First-principles data

DFT-PBE predicts that Cs2PbGeI6 [P4/m] has a density of 4.605 g/cm³, a mean distance to the nearest neighbour of 3.249 Å, a lattice constant a of 8.624 Å, a lattice constant c of 6.337 Å, a mean distance from Pb to its 6 nearest neighbours of 3.206 Å and a mean distance from Ge to its 6 nearest neighbours of 3.055 Å. DFT-r2SCAN gives PdPtSn8 intermetallic [C222, #21] a density of 8.616 g/cm³, a mean distance to the nearest neighbour of 2.798 Å, a lattice constant a of 6.473 Å, a lattice constant b of 11.60 Å, a lattice constant c of 6.423 Å and a mean distance from Pt to its 8 nearest neighbours of 2.810 Å. DFT-PBEsol predicts that CsRbMg2Br3I3 [P-6m2] has a density of 4.070 g/cm³, a mean distance to the nearest neighbour of 2.989 Å, a lattice constant a of 7.905 Å, a lattice constant c of 6.690 Å, a mean distance from Cs to its 12 nearest neighbours of 4.046 Å and a mean distance from Rb to its 12 nearest neighbours of 3.996 Å. DFT-PBE gives CsRbKScH6 [F-43m, #216] a density of 2.561 g/cm³, a mean distance to the nearest neighbour of 2.326 Å, a lattice constant a of 9.284 Å, a mean distance from Rb to its 12 nearest neighbours of 3.298 Å and a mean distance from Cs to its 12 nearest neighbours of 3.298 Å. DFT-PBE gives SrAl3Ga intermetallic [I-4m2, #119] a density of 3.521 g/cm³, a mean distance to the nearest neighbour of 2.808 Å, a lattice constant a of 4.496 Å, a lattice constant c of 11.12 Å, a mean distance from Al to its 4 nearest neighbours of 2.675 Å and a mean distance from Ga to its 4 nearest neighbours of 2.688 Å. DFT-PBEsol predicts that Ca2SeO [P4/mmm, #123] has a density of 3.591 g/cm³, a mean distance to the nearest neighbour of 2.724 Å, a mean distance from Se to its 6 nearest neighbours of 2.726 Å and a mean distance from O to its 6 nearest neighbours of 2.726 Å. DFT-PBEsol predicts that the rubidium potassium aluminum fluoride RbKAl2F8 [Cmmm, #65] has a density of 3.377 g/cm³, a mean distance to the nearest neighbour of 1.986 Å, a lattice constant a of 7.213 Å, a lattice constant b of 7.214 Å, a lattice constant c of 6.247 Å and a mean distance from K to its 8 nearest neighbours of 2.881 Å. DFT-PBE gives Al3GaBAs5 [R3m, #160] a density of 4.048 g/cm³, a mean distance to the nearest neighbour of 2.372 Å, a mean distance from Ga to its 4 nearest neighbours of 2.463 Å and a mean distance from Al to its 4 nearest neighbours of 2.456 Å.